Computed values

| crystal | symmetry | case | theory | remark | result |
|---|---|---|---|---|---|
| GaN | - | (Ca_Ga + Ca_Ga) complex, charge -1, spin 1/2, about Cs symmetry, nucleus: N with 4 Ga at 1.93 to 1.96 Å, 2.94 Å from the atom with the most spin, mean of 2 alike | DD-PBE0 on HSE06 geometries | - | a_iso(¹⁴N) 3.41 MHz; axial part b of the ¹⁴N hyperfine interaction (A∥ = a_iso + 2b) 2.52 MHz; ¹⁴N quadrupole coupling constant e²qQ/h 0.28 MHz; spin density integrated over the atom's Voronoi cell 0.044 electrons |
| Ni2Al3 | P-3m1, trigonal | vacancy-mediated scandium diffusion, on Al's site, paired with a vacancy of Al | DFT (r2SCAN) | this method missed its lab check; an upper bound | activation energy for diffusion with a frozen-in vacancy concentration 0.68 eV |
| fragmentation of adsorbed SiCl4 into adsorbed SiCl3 and one chlorine adatom on the Si-terminated (112) face of tetragonal MoSi2 with silicon predeposited at an areal density of 16.9 atoms/nm² | - | 1.24 nm² cell | rev-vdW-DF2 | the layer has a lower arrangement that the search missed; the surface itself rearranges; counts from the reactant's rearranged layer; DFT didn't follow the whole path | r(Si···Cl) of the scissile bond in the transition structure 2.10 Å; ν_imag of the transition state (magnitude, slab frozen) 65 cm⁻¹; transition-state net Bader charge of the adsorbate -0.20 e; ΔZPE‡ (forward) -0.02 eV |
| a shorted capacitor of polar (Pca21) HfO2 (001) between Mo(110) electrodes | - | 8 cation planes thick, bcc Mo strained to fit the film, abrupt single-domain model, polarization counted from cubic fluorite, with 1/2 O added for each outermost cation at its top interface | RPBE on r²SCAN+rVV10 geometries | not checked against measurements | ΔΦ_Bn (mean of top and bottom interfaces, up minus down polarization) -0.30 eV; ΔE (P_up state minus P_down state) -0.03 J m-2 |
| layered hexagonal (held flat) AlN with Sr on 12.5% of the cation sites and Hf on 12.5% of the cation sites | - | stress-free, one quasi-random Al36Sr6Hf6N48 cell | DFT (r2SCAN) | not checked against measurements | unit-cell dimension a 3.518 Å; c 4.299 Å |
| sapphire (Al2O3) | - | (Hf_Al + N_O) complex, charge -1, spin 1/2, about C1 symmetry, nucleus: Al with 6 O at 1.81 to 1.99 Å, 3.58 Å from the atom with the most spin | r²SCAN on HSE06 geometries | - | aluminum-27 nuclear quadrupole coupling eQV_zz/h -4.12 MHz; spin density integrated over the atom's Voronoi cell 0.004 electrons |
| orthorhombic antipolar ZrO2 (space group No. 61, Pbca) containing barium on 6.25% and tungsten on 6.25% of its cation sites | - | stress-free, one quasi-random Zr28Ba2W2O64 cell | DFT (r2SCAN) | not checked against measurements | shortest edge length of the pseudo-cubic unit cell 5.101 Å; b_pc (a_pc ≤ b_pc ≤ c_pc) 5.148 Å; largest pseudocubic lattice parameter 5.290 Å |
| interstitial F at the Σ3 (111)[1-10] symmetric tilt grain boundary in fluorite NiSi2 | - | one solute atom per 0.88 nm² | DFT (PBEsol) | not checked against measurements | Δ(2γ_int) per solute atom in the Rice-Wang model, solute at its most stable site on either fracture surface (negative = embrittling) -2.41 eV |